compound & case & theory & remark & core-level Mo 3d5/2 binding energy (from the Fermi level, calibrated to one measured line) [eV] & core-level Mo 3d5/2 binding-energy shift (relative to the substrate's own line) [eV] \\
\hline
bare Mo(110) & surface Mo atom (bonded to 10 Mo, and to C of the adsorbate; level with the adsorbate-free surface's top heavy atom; one of 2 alike) beside the adsorbed product of the step OMe* → O* + CH3* (earlier: OMe is adsorbed alone), coverage 0.89 per nm² & PBEsol ΔSCF on r²SCAN+rVV10 geometries & the product may have lower forms & 227.76 & -0.14 \\